Calculated properties

Q: What does r2SCAN meta-GGA give for monoclinic ordered In₀.₅Ga₀.₅N(010) surface (Cm) (5.1 Å film)?
A: The ionization energy is 5.5 eV.

Q: What does DFT (PBEsol) give for the (11-20) surface of AlBN2 (P3m1) (7.1 Å film)?
A: The electron affinity is 2.5 eV.

Q: What does r2SCAN meta-GGA give for a neutral nickel vacancy (V(Ni)) (11-fold site) in orthorhombic Co₃Ni₃P₄ (Pmm2) (30-atom cell, from the pure elements)?
A: The formation energy E_f is 1.2 eV.

Q: What does DFT (PBEsol) give for Zn3F2Br4 (I4/mmm)?
A: The incompressibility is 39 GPa.